| Crystal | Case | Theory | Remark | Stiffness matrix element C44 [GPa] | Stiffness matrix element C55 [GPa] | Stiffness matrix element C66 [GPa] |
|---|---|---|---|---|---|---|
| Pca2₁ Hf0.5Zr0.5O2 with Sc on 12.5% and W on 6.25% of the cation sites | fully relaxed, one Hf13Zr13Sc4W2O64 special quasirandom structure (SQS), single-domain, x_1 along the long axis and x_3 along P, with P referenced to fluorite | DFT-LDA | not checked against measurements | 87 | 88 | 126 |
| aluminum- and yttrium-doped Pca2_1 HfO2 with the two dopants on 3.12% and 3.12% of the cation sites respectively and 1.56% of the O sites vacant for charge compensation | fully relaxed, one Hf30AlYO63 special quasirandom structure (SQS), single-domain, x_1 along the long axis and x_3 along P, with P referenced to fluorite | hybrid DFT (HSE06) | not checked against measurements | 89 | 72 | 118 |
| Ti-substituted Pca2₁ Hf0.75Zr0.25O2, 3.12% of cation sites | fully relaxed, one Hf23Zr8TiO64 special quasirandom structure (SQS), single-domain, x_1 along the long axis and x_3 along P, with P referenced to fluorite | DFT-LDA | not checked against measurements | 93 | 98 | 140 |
| Pca2₁ Hf0.5Zr0.5O2 with Y on 12.5% and Mo on 6.25% of the cation sites | fully relaxed, one Hf13Zr13Y4Mo2O64 special quasirandom structure (SQS), single-domain, x_1 along the long axis and x_3 along P, with P referenced to fluorite | DFT-LDA | not checked against measurements | 82 | 79 | 115 |
| Pca2₁ Hf0.5Zr0.5O2 with Ba on 3.12% and W on 3.12% of the cation sites | fully relaxed, one Hf15Zr15BaWO64 special quasirandom structure (SQS), single-domain, x_1 along the long axis and x_3 along P, with P referenced to fluorite | DFT (r2SCAN) | not checked against measurements | 85 | 71 | 113 |
| Pca2₁ HfO2 with Mg on 6.25% and W on 6.25% of the cation sites | fully relaxed, one Hf28Mg2W2O64 special quasirandom structure (SQS), single-domain, x_1 along the long axis and x_3 along P, with P referenced to fluorite | r2SCAN+rVV10 | not checked against measurements | 91 | 88 | 126 |
| La/H co-substituted polar orthorhombic ZrO2, La at 3.12% of the cation sublattice and H at 1.56% of the anion sublattice | fully relaxed, one Zr31LaO63H special quasirandom structure (SQS), single-domain, x_1 along the long axis and x_3 along P, with P referenced to fluorite | r2SCAN+rVV10 | not checked against measurements | 86 | 86 | 120 |
| polar orthorhombic (Pca21) HfO2 with Ho on 18.8% of the cation sites and compensating vacancies on 4.69% of the O sites | stress-free, one quasi-random Hf26Ho6O61 cell, single domain, axis 1 the long one and 3 along the polarization as counted from fluorite | DFT (r2SCAN) | not checked against measurements; the polar phase is strongly distorted | 75 | 60 | 82 |
| Pca2₁ HfO2 with Y on 12.5% and W on 6.25% of the cation sites | fully relaxed, one Hf26Y4W2O64 special quasirandom structure (SQS), single-domain, x_1 along the long axis and x_3 along P, with P referenced to fluorite | r2SCAN+rVV10 | not checked against measurements | 89 | 82 | 118 |
| Pca2₁ HfO2 with Ba on 3.12% and Ta on 6.25% of the cation sites | fully relaxed, one Hf29Ta2BaO64 special quasirandom structure (SQS), single-domain, x_1 along the long axis and x_3 along P, with P referenced to fluorite | r2SCAN+rVV10 | not checked against measurements | 93 | 93 | 132 |